First-principles data

| formula | case | method | remark | result |
|---|---|---|---|---|
| polar orthorhombic (Pca21) Hf$_{0.5}$Zr$_{0.5}$O$_{2}$ | single-domain (101) epitaxial film at +1% in-plane biaxial strain, single Hf$_{16}$Zr$_{16}$O$_{64}$ SQS, 1 ∥ long axis, 3 ∥ polarization defined relative to the fluorite phase | DFT-PBEsol | not checked against measurements | piezoelectric constant e33 -1.40 C/m²; piezoelectric constant e31 -1.76 C/m²; piezoelectric constant e32 -1.53 C/m²; piezoelectric constant e15 -0.26 C/m²; piezoelectric constant e24 0.76 C/m² |
| Yb-substituted wurtzite GaN (16.7% cation-site substitution) | single-domain, fully relaxed Ga$_{40}$Yb$_{8}$N$_{48}$ supercell, one special quasi-random structure | DFT (LDA) | not checked against measurements | piezoelectric constant e33 1.34 C/m²; piezoelectric constant e31 -0.55 C/m²; piezoelectric constant e15 -0.32 C/m²; piezoelectric constant e31,f of a clamped film -1.10 C/m² |
| Sc-substituted wurtzite AlN (8.33% cation-site substitution) | single-domain (0001) epitaxial film, -3% biaxial strain, alloy modeled by one Al$_{44}$Sc$_{4}$N$_{48}$ SQS | DFT (LDA) | not checked against measurements | piezoelectric constant e33 1.22 C/m²; piezoelectric constant e31 -0.82 C/m²; piezoelectric constant e15 -0.57 C/m²; piezoelectric constant e31,f of a clamped film -1.21 C/m² |
| polar Pca2₁ Hf$_{0.5}$Zr$_{0.5}$O$_{2}$ with cation-site fractions of 12.5% In and 12.5% Nb | zero external stress, one Hf$_{12}$Zr$_{12}$In$_{4}$Nb$_{4}$O$_{64}$ SQS supercell, one domain, index 1 for the long axis and 3 for the polar axis, pointing along P relative to fluorite | DFT-r2SCAN | not checked against measurements | piezoelectric constant e33 -1.73 C/m²; piezoelectric constant e31 -3.11 C/m²; piezoelectric constant e32 -1.99 C/m²; piezoelectric constant e15 -0.49 C/m²; piezoelectric constant e24 0.66 C/m² |